r2SCAN predicts that the (111) surface of Mg8AlSb7F40 [P1] has a specific surface energy of 0.4 J/m².
r2SCAN gives the (210) surface plane of Nb3Si [I-4, no. 82] (remark: perhaps lowered by a distortion) a specific surface energy of 2.3 J/m².
r2SCAN+rVV10 predicts that the (101) surface plane of AgCdInS3 [C222, no. 21] has a specific surface energy of 0.6 J/m².
r2SCAN predicts that the (010) surface plane of Fe2Co3Si [Cmmm, no. 65] has a specific surface energy of 2.2 J/m².
r2SCAN predicts that the (21-30) surface of C40 TiSi2 [P6222] has a specific surface energy of 1.9 J/m².
r2SCAN gives the (201) surface of Th2Cu2Sn [P4/mbm] a specific surface energy of 1.2 J/m².
r2SCAN gives the (110) surface of FeCo2 [P4/mmm] a specific surface energy of 2.5 J/m².
r2SCAN gives the (631) surface plane of WMo8 [I4/mmm, no. 139] a specific surface energy of 3.2 J/m².
r2SCAN gives the (101) surface plane of Ga24Ge5O46(CO2) [P2/m, no. 10] a specific surface energy of 1.0 J/m².
r2SCAN predicts that the (001) surface plane of PbThN [P4/nmm, no. 129] has a specific surface energy of 0.9 J/m².
r2SCAN gives the (331) surface plane of HfNb2Re [Fm-3m, no. 225] a specific surface energy of 2.5 J/m².
r2SCAN gives the (111) surface plane of BaCu2Te2 [Pnma, no. 62] a specific surface energy of 0.4 J/m².
PBEsol predicts that the (310) surface plane of Cr3Si-type V3As has a specific surface energy of 2.7 J/m².
r2SCAN+rVV10 predicts that the (11-2) surface of Bi23AuTe24Se24 [Cm] has a specific surface energy of 0.4 J/m².
r2SCAN+rVV10 predicts that the (011) surface plane of Sb2F7 [P21/m, no. 11] has a specific surface energy of 0.3 J/m².
r2SCAN gives the (110) surface of B2 YZn [Pm-3m] a specific surface energy of 1.2 J/m².
r2SCAN+rVV10 gives the (114) surface plane of Cu2BeGeTe4 [I-4, no. 82] (remark: may be polar) a specific surface energy of 0.6 J/m².
r2SCAN gives the (0001) surface plane of Fe4RhAl2 [R-3m, no. 166] a specific surface energy of 2.3 J/m².
r2SCAN+U+rVV10 predicts that the (010) surface plane of Cr2O(PO4) [C2/c, no. 15] (remark: perhaps lowered by a distortion) has a specific surface energy of 1.4 J/m².
r2SCAN gives the (11-20) surface plane of Ca2RhZn3 [R-3m, no. 166] a specific surface energy of 0.9 J/m².
r2SCAN predicts that the (211) surface of Tb2MgGa2 [P4/mbm] has a specific surface energy of 1.2 J/m².
r2SCAN gives the (001) surface plane of Sc4Te4Se [C2/m, no. 12] a specific surface energy of 0.3 J/m².
PBEsol predicts that the (221) surface plane of MgPt3 [Pm-3m, no. 221] has a specific surface energy of 1.9 J/m².
r2SCAN predicts that the (001) surface plane of Nb6C5 [Pmmm, no. 47] has a specific surface energy of 1.9 J/m².